Computed values

compound  symmetry  theory  remark  ΔE_mix vs. C2/m Sc6P2As3Sb and C2/m Y6P2As3Sb [meV atom⁻¹]
Y2Sc4P2As3Sb  Cm  r2SCAN+SOC  doubtful: it includes the strain energy of another functional's geometry  29.04